Simulation summary

Compound	Functional	Pd height above the topmost atoms of the clean surface [Å]	off-centre displacement of the palladium atom [Å]	Shortest Pd–Rh distance [Å]	Atoms-in-molecules (AIM) charge of palladium [e]	Maximum host-atom displacement [Å]
substitutional Pd at a site 1.2 Å below the Rh(110) surface	rev-vdW-DF2	-1.17	0.03	2.65	-0.09	0.05